Q: What does HSE06 + one-dimensional multiphonon theory give for substitutional Sn on the Al site (SnAl) in 2H-AlN (spin state with total moment 0 μB for defect charge +1 and 1 μB for defect charge 0) (remark: one charge is never the lowest (negative U); from an extrapolated curve; near or past the s-wave limit, so it only shows fast capture; such values missed their lab check badly, and real capture can be far faster)?
A: The direct NMP electron capture cross section, 300 K, charge state +1 is 4.7e-12 cm², the direct NMP electron capture cross section, 150 K, charge state +1 is 9.6e-12 cm², the direct NMP electron capture cross section, 450 K, charge state +1 is 2.9e-12 cm², the electron capture coefficient Cn at 300 K by direct multiphonon capture, initial charge state +1 is 9.9e-05 cm³/s and the thermal activation energy of σn near 300 K, electron capture at q = +1 is -0.03 eV.

Task: estimate the HSE06 + one-dimensional multiphonon theory result for the complex formed by a N-site vacancy and an interstitial H atom (V(N)–H(i)) in wurtzite GaN in #186 (spin state with total moment 1 μB for defect charge +1 and 0 μB for defect charge 0) (remark: one charge is never the lowest (negative U); such values missed their lab check badly, and real capture can be far faster).
Answer: direct multiphonon-emission cross section for valence-band hole capture at 300 K, q = 0 1.9e-18 cm², direct multiphonon-emission cross section for valence-band hole capture at 150 K, q = 0 5.4e-19 cm², direct multiphonon-emission cross section for valence-band hole capture at 450 K, q = 0 6.2e-18 cm², direct multiphonon rate coefficient for hole capture at T = 300 K into the defect with initial charge q = 0 1.9e-11 cm³/s and activation energy of the hole capture cross section near 300 K for charge state 0 0.07 eV

Q: What does HSE06 + one-dimensional multiphonon theory give for substitutional Fe on the Si site (FeSi) in β-Si3N4 (spin state with total moment 4 μB for defect charge 0 and 5 μB for defect charge -1) (remark: the spin is unsure; may be a broken-symmetry spin state; from an extrapolated curve; near or past the s-wave limit, so it only shows fast capture; such values missed their lab check badly, and real capture can be far faster)?
A: The direct multiphonon-emission cross section for valence-band hole capture at 300 K, q = -1 is 1.1e-13 cm², the direct multiphonon-emission cross section for valence-band hole capture at 150 K, q = -1 is 2.1e-13 cm², the direct multiphonon-emission cross section for valence-band hole capture at 450 K, q = -1 is 7e-14 cm², the direct multiphonon rate coefficient for hole capture at T = 300 K into the defect with initial charge q = -1 is 1.2e-06 cm³/s and the activation energy of the hole capture cross section near 300 K for charge state -1 is -0.03 eV.

Task: estimate the HSE06 + one-dimensional multiphonon theory result for the complex formed by substitutional Sr on the Hf site and an interstitial H atom (Sr(Hf)–H(i)) in monoclinic HfO2 in #14 (spin-polarized, total moment 1 μB at charge state +2 and 0 μB at charge state +1, not the lowest-energy structure but a metastable one at charge state +1) (remark: the host also self-traps holes; from an extrapolated curve; such values missed their lab check badly, and real capture can be far faster).
Answer: direct multiphonon-emission cross section for valence-band hole capture at 300 K, q = +1 1.1e-18 cm², direct multiphonon-emission cross section for valence-band hole capture at 150 K, q = +1 1.2e-20 cm², direct multiphonon-emission cross section for valence-band hole capture at 450 K, q = +1 9e-18 cm², direct multiphonon rate coefficient for hole capture at T = 300 K into the defect with initial charge q = +1 7.3e-12 cm³/s and activation energy of the hole capture cross section near 300 K for charge state +1 0.15 eV

Q: What does DD-r2SCAN + one-dimensional multiphonon theory with HSE06 coupling give for substitutional Mn on the Ga site (MnGa) in β-Ga2O3 (gallium site having 6 oxygen neighbours, mean distance 2.00 Å, excess of spin-up over spin-down worth 3 μB at charge +1 and 4 μB at charge 0) (remark: the host also self-traps holes; such values missed their lab check badly, and real capture can be far faster)?
A: The direct multiphonon-emission cross section for valence-band hole capture at 300 K, q = 0 is 7e-19 cm².

Task: estimate the HSE06 + one-dimensional multiphonon theory result for S on O's site in α-Al2O3 in R-3c (net spin 1 μB at charge +3 and 0 μB at charge +2, in a metastable form at charge +3) (remark: one charge is never the lowest (negative U); the repulsion is overstated; depends on where the coupling is taken; such values missed their lab check badly, and real capture can be far faster).
Answer: direct multiphonon-emission cross section for valence-band hole capture at 300 K, q = +2 5.3e-22 cm², direct multiphonon-emission cross section for valence-band hole capture at 150 K, q = +2 2.8e-24 cm², direct multiphonon-emission cross section for valence-band hole capture at 450 K, q = +2 8.8e-21 cm², direct multiphonon rate coefficient for hole capture at T = 300 K into the defect with initial charge q = +2 4.2e-15 cm³/s and activation energy of the hole capture cross section near 300 K for charge state +2 0.19 eV

Q: What does HISS + one-dimensional multiphonon theory with HSE06 coupling give for the complex formed by substitutional C on the O site and an interstitial H atom (C(O)–H(i)) in low quartz (SiO2) (spin state with total moment 0 μB for defect charge +1 and 1 μB for defect charge 0) (remark: such values missed their lab check badly, and real capture can be far faster)?
A: The direct multiphonon-emission cross section for valence-band hole capture at 300 K, q = 0 is 1.6e-18 cm².

Q: What does DD-r2SCAN + one-dimensional multiphonon theory with HSE06 coupling give for an interstitial N atom (N(i)) in B4 ZnO (spin-polarized, total moment 1 μB at charge state +2 and 2 μB at charge state +1, not the lowest-energy structure but a metastable one at charge state +2) (remark: one charge is never the lowest (negative U); from an extrapolated curve; other routes probably dominate; such values missed their lab check badly, and real capture can be far faster)?
A: The direct NMP electron capture cross section, 300 K, charge state +2 is 1.6e-20 cm².

Task: estimate the HISS + one-dimensional multiphonon theory with HSE06 coupling result for Ga on Si's site next to Pt on Si's site in diamond cubic Si in Fd-3m (net spin 0 μB at charge +1 and 1 μB at charge 0) (remark: from an extrapolated curve; such values missed their lab check badly, and real capture can be far faster).
Answer: direct multiphonon-emission cross section for valence-band hole capture at 300 K, q = 0 1e-17 cm²

Task: estimate the r2SCAN + one-dimensional multiphonon theory with HSE06 coupling result for a vacancy of C next to a vacancy of C in 4H-SiC in P63mc (on the quasi-cubic site of C and the quasi-cubic site of C, net spin 1 μB at charge -1 and 0 μB at charge -2) (remark: such values missed their lab check badly, and real capture can be far faster).
Answer: direct NMP electron capture cross section, 300 K, charge state -1 2.8e-17 cm²

Q: What does HISS + one-dimensional multiphonon theory with HSE06 coupling give for substitutional Rh on the Zr site (RhZr) in m-ZrO2 (spin state with total moment 0 μB for defect charge -1 and 1 μB for defect charge -2) (remark: one charge is never the lowest (negative U); such values missed their lab check badly, and real capture can be far faster)?
A: The direct NMP electron capture cross section, 300 K, charge state -1 is 3.6e-17 cm².

Q: What does HSE06 + one-dimensional multiphonon theory give for the complex formed by substitutional W on the In site and an interstitial H atom (W(In)–H(i)) in InGaZnO4 in #10 (with an ordered cation distribution, In sublattice site surrounded by 6 O at 2.19 Å on average, net spin moment 1 μB when the charge is +3 and 2 μB when it is +2) (remark: the pair isn't bound at some charges; from an extrapolated curve; other routes probably dominate; such values missed their lab check badly, and real capture can be far faster)?
A: The direct NMP electron capture cross section, 300 K, charge state +3 is 2.4e-16 cm², the direct NMP electron capture cross section, 150 K, charge state +3 is 4.5e-16 cm², the direct NMP electron capture cross section, 450 K, charge state +3 is 1.7e-16 cm², the electron capture coefficient Cn at 300 K by direct multiphonon capture, initial charge state +3 is 5.7e-09 cm³/s and the thermal activation energy of σn near 300 K, electron capture at q = +3 is -0.02 eV.

Task: estimate the HSE06 + one-dimensional multiphonon theory result for substitutional vanadium on the In site in bixbyite In2O3 (indium site having 6 oxygen neighbours, mean distance 2.19 Å, excess of spin-up over spin-down worth 1 μB at charge +1 and 2 μB at charge 0) (remark: the carrier changes its orbital on the way; other routes probably dominate; such values missed their lab check badly, and real capture can be far faster).
Answer: direct NMP electron capture cross section, 300 K, charge state +1 5.4e-18 cm², direct NMP electron capture cross section, 150 K, charge state +1 1.3e-18 cm², direct NMP electron capture cross section, 450 K, charge state +1 1.3e-17 cm², electron capture coefficient Cn at 300 K by direct multiphonon capture, initial charge state +1 1.3e-10 cm³/s and thermal activation energy of σn near 300 K, electron capture at q = +1 0.07 eV

Q: What does HSE06 + one-dimensional multiphonon theory give for a vacancy of O in Si2N2O in Cmc21 (net spin 1 μB at charge -1 and 0 μB at charge -2) (remark: a lower electronic state was found; depends on where the coupling is taken; such values missed their lab check badly, and real capture can be far faster)?
A: The direct NMP electron capture cross section, 300 K, charge state -1 is 3e-22 cm², the direct NMP electron capture cross section, 150 K, charge state -1 is 2.1e-24 cm², the direct NMP electron capture cross section, 450 K, charge state -1 is 3.5e-21 cm², the electron capture coefficient Cn at 300 K by direct multiphonon capture, initial charge state -1 is 5.2e-15 cm³/s and the thermal activation energy of σn near 300 K, electron capture at q = -1 is 0.17 eV.

Q: What does HSE06 + one-dimensional multiphonon theory give for substitutional W on the Hf site (WHf) in HfZrO4 in #7 (spin state with total moment 1 μB for defect charge -3 and 0 μB for defect charge -4) (remark: the repulsion is overstated; such values missed their lab check badly, and real capture can be far faster)?
A: The direct NMP electron capture cross section, 300 K, charge state -3 is 3e-22 cm², the direct NMP electron capture cross section, 450 K, charge state -3 is 8.4e-21 cm², the electron capture coefficient Cn at 300 K by direct multiphonon capture, initial charge state -3 is 2.6e-15 cm³/s and the thermal activation energy of σn near 300 K, electron capture at q = -3 is 0.24 eV.

Task: estimate the r2SCAN + one-dimensional multiphonon theory with HSE06 coupling result for an O-site vacancy (VO) in hafnon (HfSiO4) (spin state with total moment 1 μB for defect charge -1 and 0 μB for defect charge -2) (remark: one charge is never the lowest (negative U); the spin is unsure; a lower electronic state was found; the repulsion is overstated; such values missed their lab check badly, and real capture can be far faster).
Answer: direct NMP electron capture cross section, 300 K, charge state -1 1.6e-19 cm²